Calculated properties

Calculations on the gas-phase dissociative ionization e⁻ + InH2(NMe2) → InH2 + NMe2⁺ (rearranged) + 2 e⁻ with r2SCAN-D4//ωB97X-D3(BJ) (remark: not checked against measurements) yield a thermodynamic threshold (T = 0 K) of 8.46 eV.

Calculations on the gas-phase ion-pair formation e⁻ + Mo(vtms)(CO)4 → Mo(vtms)(CO)3⁻ (rearranged) + CO⁺ + e⁻ (vtms: vinyltrimethylsilane) with PBE0-D3(BJ)//ωB97X-D3(BJ) (remark: not checked against measurements; a structure keeps a stray imaginary mode) yield a thermodynamic threshold (T = 0 K) of 13.92 eV.

With r2SCAN-D4//ωB97X-D3(BJ), we obtain for the gas-phase dissociative electron attachment e⁻ + MoCl2(NCMe) → MoCl(NCMe)⁻ (rearranged) + Cl (NCMe: acetonitrile) (remark: not checked against measurements) a thermodynamic threshold (T = 0 K) of 2.82 eV.

With PBE0-D3(BJ)//ωB97X-D3(BJ), we obtain for the gas-phase dissociative electron attachment e⁻ + Ti(OMe)4(OMe2) → Ti(OMe)3(OMe2)⁻ (as loosely held pieces) + OCH3 (remark: not checked against measurements) a thermodynamic threshold (T = 0 K) of 3.94 eV.

With CCSD(T)//ωB97X-D3(BJ), we obtain for the gas-phase dissociative electron attachment e⁻ + AcOtBu → tBu + OAc⁻ (parent molecule: tert-butyl acetate) (remark: not checked against measurements) a thermodynamic threshold (T = 0 K) of 0.59 eV.

With PBE0-D3(BJ)//ωB97X-D3(BJ), we obtain for the gas-phase ion-pair formation e⁻ + NbCl4(OtBu) → NbCl3(OtBu)⁺ + Cl⁻ + e⁻ (remark: not checked against measurements) a thermodynamic threshold (T = 0 K) of 6.41 eV.

With B2GP-PLYP-D3(BJ)//ωB97X-D3(BJ), we obtain for the gas-phase ion-pair formation e⁻ + Hf(NMe2)3(SMe) → Hf(NMe2)3⁺ + SMe⁻ + e⁻ (remark: not checked against measurements) a thermodynamic threshold (T = 0 K) of 7.63 eV.

With CCSD(T)//ωB97X-D3(BJ), we obtain for the gas-phase dissociative ionization e⁻ + ZnEt2(NH3) → ZnEt2⁺ + NH3 + 2 e⁻ (remark: not checked against measurements) a thermodynamic threshold (T = 0 K) of 8.56 eV.